Task: estimate the DFT-HSE06 result for TaRh2Ga (I4/mmm, #139).
Answer: bulk modulus 249 GPa

Task: estimate the Stillinger-Weber (force field) result for Cd2Zn5Te7 (R3m, #160).
Answer: bulk modulus 50 GPa

Q: What does DFT-PBEsol give for MgAg2Te2 (P-3m1)?
A: The bulk modulus is 57 GPa.

Task: estimate the SevenNet-0 (machine-learned potential) result for PdNiGe2Si2 (R-3m, #166) (remark: doubtful: it relaxed to a cell whose proportions differ from the given one's by over 8%).
Answer: bulk modulus 120 GPa

Task: estimate the rVV10 result for Zr2SSeTe2 (P3m1, #156).
Answer: bulk modulus 31 GPa

Q: What does DFT-PBEsol give for CsRbSn2O3 (C2, #5)?
A: The bulk modulus is 22 GPa.

Task: estimate the DFT-HSE06 result for Ag2CuRu (P4mm, #99).
Answer: bulk modulus 141 GPa

Task: estimate the SevenNet-l3i5 (machine-learned potential) result for PdAuCuZn (Pmmm, #47).
Answer: bulk modulus 136 GPa

Task: estimate the DFT-PBEsol result for RbScGeBr6 (P312, #149).
Answer: bulk modulus 13 GPa

Q: What does PET-OMat-S (machine-learned potential) give for LiCuIn2Te3Se (Cm, #8)?
A: The bulk modulus is 34 GPa.

Task: estimate the DFT-r2SCAN result for Co2AlSi3 (Pn-3m, #224).
Answer: bulk modulus 178 GPa

Task: estimate the DFT-PBEsol result for Ba2Ca3Ge (R-3m, #166).
Answer: bulk modulus 19 GPa

Task: estimate the DFT-PBEsol result for HgZn3Se3Te (P3m1).
Answer: bulk modulus 55 GPa

Task: estimate the PET-OMat-S (machine-learned potential) result for InAl2B2N5 (Imm2, #44).
Answer: bulk modulus 215 GPa

Q: What does DFT (LDA) give for RbLi2Bi (Fm-3m, #225)?
A: The bulk modulus is 25 GPa.

Q: What does MACE-MPA-0 (machine-learned potential) give for BaLuO6I (P312, #149)?
A: The bulk modulus is 72 GPa.

Task: estimate the rigid-ion Morse (force field) result for titanium orthosilicate (TiSiO4) (I-4, #82).
Answer: bulk modulus 109 GPa

Task: estimate the PET-OMat-S (machine-learned potential) result for Cd4SnTe5 (I4/mmm, #139).
Answer: bulk modulus 44 GPa

Task: estimate the MACE-MPA-0 (machine-learned potential) result for CuInSiS4 (I-4).
Answer: bulk modulus 42 GPa

Q: What does DFT-r2SCAN give for Ga2Al3Sb5 (Imm2, #44)?
A: The bulk modulus is 55 GPa.

Task: estimate the MACE-MPA-0 (machine-learned potential) result for TiRuAuPt (Pmmm).
Answer: bulk modulus 225 GPa

Q: What does MACE-MPA-0 (machine-learned potential) give for IrPtGe4 (P4/mmm, #123)?
A: The bulk modulus is 133 GPa.

Task: estimate the DFT-PBEsol result for Pb3Hf2TiO9 (P3m1, #156).
Answer: bulk modulus 140 GPa

Q: What does DFT-PBEsol give for Nb3W5 (I-4m2)?
A: The bulk modulus is 270 GPa.